Simulation summary

disordered RuO2 layer on Ru(0001), with 3.8 OH per nm² (a model of ruthenium's native oxide), reaction AlMe3 → C3H8Al* + H* (by C-H scission; AlMe3 = trimethylaluminium), 1.57 nm² cell by optB88-vdW//r²SCAN+rVV10 (remark: r2SCAN+rVV10 missed its lab check on barriers; a structure isn't fully relaxed; its electronic state is in doubt; one patch of a glass that a learned potential made; other bonds change too; the reference surface relaxed to a lower form) -> ΔE$_{TS}$ (vs. separated reactants) -0.96 eV, largest barrier from a minimum on the path itself 1.74 eV
O-covered TiN(111) (1 ML O in the sites the next N layer would occupy), 1/3 of the O carrying H, reaction C5H13O2Si* + H2O → C5H14O3Si + H* at a full inhibitor layer of trimethoxy(propyl)silane (bound by Si(nPr)(OMe)3 + H* → SiC5H13O2* + CH4O; 1.8 per nm²), 1.62 nm² of surface per supercell by RPBE//r²SCAN+rVV10 (remark: r2SCAN+rVV10 missed its lab check on layers' densities and losses; other bonds change too) -> transition-state energy relative to the adsorbed state 2.38 eV, ΔE$_{TS}$ (vs. separated reactants) 2.12 eV, final-state energy with products adsorbed, relative to reactants at infinite separation -0.20 eV, ΔE$_{rxn}$ (separated reactants → separated products) -0.44 eV, byproduct desorption energy, E$_{des}$ -0.24 eV
clean (110) surface of tungsten, reaction Mo(NMe2)4 → C8H23MoN4* + H* (by C-H scission; Mo(NMe2)4 = tetrakis(dimethylamido)molybdenum) at a full inhibitor layer of aniline (bound by aniline → C6H6N* + ½ H2; 2.7 per nm²), less one molecule per cell,, 1.48 nm² of surface per supercell by rev-vdW-DF2//r²SCAN+rVV10 (remark: not checked against measurements; an unconfirmed saddle; its electronic state is in doubt) -> transition-state energy relative to the adsorbed state 0.64 eV
amorphous Al$_2$O$_3$ film surface with an areal OH density of 7.2/nm², MoO2Cl2 adsorbed on a full inhibitor layer of (dimethylamino)dimethyl(octyl)silane (bound by SiMe2(nOct)(NMe2) + H* → SiC10H23* + C2H7N; 2.7 per nm²), less one molecule per cell,, 1.11 nm² of surface per supercell by optB88-vdW//r²SCAN+rVV10 (remark: not checked against measurements; it binds more strongly between the inhibitors; one patch of a glass that a learned potential made; the slab has a lower form) -> energy change on adsorption of the intact molecule (negative if bound) -0.67 eV